Formula & Space group & Functional & Remark & Energy relative to the composition-weighted average of Ti3VO8 and Hf3VO8 in their C222 forms [meV per atom] \\
\hline
Hf2TiVO8 & C222 & PET-OMat-S (machine-learned potential) & doubtful: the cell and its end members may not have kept one structure & 9.952 \\